Computed values

When Ti₃Te₂O₁₂ in R3̄ is calculated with HSE, the computed lowest direct bandgap is 4.65 eV, the computed energy gap including spin-orbit interaction is 4.63 eV, the volumetric mass density is 3.49 g/cm3 and the energy relative to the most stable decomposition products is -2 meV atom⁻¹.
When TaNiGe (tantalum nickel germanide) in Pnma is calculated with r²SCAN, the E_f is -0.5 eV/atom.
When a (1 0 1)-oriented surface of Ce₂Ta₂C₃ (cerium tantalum carbide) in C2/m is calculated with GGA-PBEsol, the surface energy γ is 1.8 J/m2.
When Ag2GaAlSe4 in I-4 is calculated with HSEsol, the computed lowest direct bandgap is 1.79 eV, the volumetric mass density is 5.42 g/cm3 and the energy relative to the most stable decomposition products is 1 meV atom⁻¹.
We ran r²SCAN+rVV10 on Be₄PoSe₃ in Pmm2 and found that its volumetric mass density is 5.30 g/cm3, its energy relative to the most stable decomposition products is 51 meV atom⁻¹ and its atomization energy per atom is 3.95 eV/atom.
When CsNaPdTe₂ (cesium sodium palladium telluride) in Imm2 is calculated with r²SCAN+rVV10, the net spin moment is 0.0 μB/atom.
When a (101̄0)-oriented surface of Li-Pd-Bi compound LiPdBi in P6₃/mmc is calculated with r²SCAN+rVV10, the surface energy γ is 0.8 J/m2.
When SiC₂H₄F₄ in P1̄ is calculated with HSE, the computed E_gap is 6.5 eV.
We ran r²SCAN+rVV10 on a (0 2 1)-oriented surface of K₂Ba₉Sn₃O₄ (potassium barium tin oxide) in Cmmm and found that its surface energy γ is 0.6 J/m2.
When Ta₅B₂C₄ in Immm is calculated with r²SCAN, the volumetric mass density is 14.09 g/cm3, the energy relative to the most stable decomposition products is 395 meV atom⁻¹, the atomization energy per atom is 7.83 eV/atom and the density of states at the Fermi level is 0.27 per eV per atom.
We ran r²SCAN on the Mg-Ru-Pt compound Mg₄Ru₃Pt₉ in Pm3̄m and found that its net spin moment is 0.0 μB/atom.
When NaBa₄SiS₄ in I4̄ is calculated with r²SCAN, the E_f is -1.9 eV/atom.
We ran r²SCAN on FeAl in P4/mmm and found that its magnetic polarization J is 0.00 T, its Fermi-level spin polarization magnitude is 0.00 % and its energy advantage of parallel spin alignment over the best alternative arrangement is -179 meV per magnetic atom.
We ran HSE on HfSnO4 in P2/m and found that its computed E_gap is 3.3 eV.
When a Cu interstitial in Ge₃SiO₈ in Cmmm is calculated with the study of a defect (r²SCAN, against HSE06's band edges), the defect formation energy E_f (E_F at midgap, most favorable chemical potentials) is 4.37 eV and the mid-gap formation enthalpy ΔH_f of the Cu interstitial (Δμ_Cu = 0 relative to the element) is 4.37 eV.
We ran r²SCAN on TaFeGe in F-43m and found that its maximum local magnetic moment is 1.33 μB, its magnetic polarization J is 0.25 T, its Fermi-level spin polarization magnitude is 100 % and its energy advantage of parallel spin alignment over the best alternative arrangement is 40 meV per magnetic atom.
When the (0001) surface of LiHf2ZrSe6 in P-31m is calculated with r²SCAN, the work function is 3.6 eV.
When K₈Sn₄(AsO₃)(AsO₄)₇ in P3 (NSP calculation) is calculated with r²SCAN, the volumetric mass density is 3.66 g/cm3 and the atomization energy per atom is 4.29 eV/atom.
We ran r²SCAN on a neutral vacant N site in Na₂IrN (sodium iridium nitride) in Immm and found that its E_f(V_X) for the most electronegative element X is 3.71 eV and its total magnetic moment difference (cell with one vacancy minus perfect cell) is 0.81 μB.
We ran r²SCAN on a (0 0 1)-oriented surface of Li-Mg-Pd compound Li₂MgPd₂ in I4/mmm and found that its ΔE_H* (r2SCAN) is -0.48 eV, its DFT-r2SCAN CO adsorption energy is -0.75 eV and its r²SCAN adsorption energy difference ΔE_H − ΔE_CO is 0.27 eV.
When Be2GaSi2N5 in Cc is calculated with r²SCAN, the volumetric mass density is 3.99 g/cm3, the energy relative to the most stable decomposition products is 34 meV atom⁻¹ and the atomization energy per atom is 5.59 eV/atom.
We ran r²SCAN+rVV10 on the (113) surface of alpha-HgI2 in P42/nmc and found that its surface energy γ is 0.2 J/m2.
When Cs₅AgP₂ (cesium silver phosphide) in P6₃/mmc is calculated with r²SCAN, the E_f is -0.4 eV/atom.
When half-Heusler MnPdTe is calculated with r²SCAN, the net spin moment is 0.0 μB/atom.